compound & system & method & remark & log10 of the forward rate constant in s⁻¹ (200 °C) & log10 of the forward rate constant in s⁻¹ (300 °C) & log10 of the forward rate constant in s⁻¹ (400 °C) \\
\hline
Si$_3$H$_8$(a) → SiH$_3$SiHSiH$_3$(a) + H(a) on Si-terminated C54-TiSi$_2$(111) with 8.8 atoms/nm² of predeposited Si & supercell area of 1.36 nm² & harmonic transition-state theory on RPBE//rev-vdW-DF2 & the reactant is unbound in this method, so this means little & 3.3 & 4.8 & 5.9 \\